Simulation summary

According to r²SCAN, LiCaPuF₈ (C2) has an electron effective mass m* along a direction tilted 12° from the reciprocal axis a* of 19 m_0.